Computed values

We ran r²SCAN-D4//ωB97X-D3(BJ) on gas-phase Cl2 activation by RhCl3 through oxidative addition to yield RhCl5 (remark: the same calculation in ωB97M-V missed its lab check on transition metals' reaction enthalpies; a ground state's spin is unsure; the path may end in a higher isomer of the product) and found that its H(products) − H(reactants) at 298 K is -92.4 kJ mol⁻¹.

We ran CCSD(T)//ωB97X-D3(BJ) on gas-phase SiH2Cl2 activation by CoCl2 through oxidative addition to yield Co(SiH2Cl)Cl3 (remark: the same calculation in ωB97M-V missed its lab check on transition metals' reaction enthalpies; a large T1 diagnostic; a species has a lower, rearranged form; a species is a high-lying sextet, not what would really form) and found that its H(products) − H(reactants) at 298 K is 251.5 kJ mol⁻¹.

When the gas-phase protolysis Sc(N(CH3)2)3 + HCOOH → Sc(N(CH3)2)2(HCOO) + HN(CH3)2 is calculated with PBE0-D3(BJ)//ωB97X-D3(BJ) (remark: the same calculation in ωB97M-V missed its lab check on transition metals' reaction enthalpies), the H(products) − H(reactants) at 298 K is -156.7 kJ mol⁻¹.

We ran ωB97M-V//ωB97X-D3(BJ) on the gas-phase reaction Mo(N(CH3)2)4 + cyclo[OSiH2OSiH2] → Mo(OSiH2OSiH2N(CH3)2)(N(CH3)2)3 (second reactant: a molecular model of a siloxane ring of two Si; surface modeled: silica) (remark: not checked against measurements) and found that its H(products) − H(reactants) at 298 K is -134.1 kJ mol⁻¹, its ΔG_rxn (100 °C, 1 bar) is -76.3 kJ mol⁻¹, its ΔG_rxn (200 °C, 1 bar) is -59.9 kJ mol⁻¹, its ΔG_rxn (300 °C, 1 bar) is -43.5 kJ mol⁻¹ and its ΔG_rxn (400 °C, 1 bar) is -27.1 kJ mol⁻¹.

We ran r²SCAN-D4//ωB97X-D3(BJ) on the gas-phase oxidative addition Ir(EtCp) + Cl2 → Ir(EtCp)Cl2 (remark: the same calculation in ωB97M-V missed its lab check on transition metals' reaction enthalpies; strong spin-orbit coupling is left out) and found that its H(products) − H(reactants) at 298 K is -605.3 kJ mol⁻¹.

We ran PW6B95-D3(BJ)//ωB97X-D3(BJ) on the gas-phase silylation MoI4 + SiH2Cl2 → Mo(SiHCl2)I3 + HI (remark: not checked against measurements) and found that its H(products) − H(reactants) at 298 K is 92.0 kJ mol⁻¹.

When the gas-phase abstraction Pt(CH3)2(cod) + F → Pt(CH2)(CH3)(cod) + HF (cod: 1,5-cyclooctadiene) is calculated with PW6B95-D3(BJ)//ωB97X-D3(BJ) (remark: the same calculation in ωB97M-V missed its lab check on transition metals' reaction enthalpies), the H(products) − H(reactants) at 298 K is -157.7 kJ mol⁻¹.

When the gas-phase ligand exchange Hf(N(CH3)2)3Cp + Si2H6 → HfH(N(CH3)2)2Cp + CH3N(CH3)SiH2SiH3 is calculated with ωB97M-V//ωB97X-D3(BJ) (remark: not checked against measurements), the H(products) − H(reactants) at 298 K is 43.9 kJ mol⁻¹, the ΔG_rxn (100 °C, 1 bar) is 34.6 kJ mol⁻¹, the ΔG_rxn (200 °C, 1 bar) is 32.0 kJ mol⁻¹, the ΔG_rxn (300 °C, 1 bar) is 29.4 kJ mol⁻¹ and the ΔG_rxn (400 °C, 1 bar) is 26.8 kJ mol⁻¹.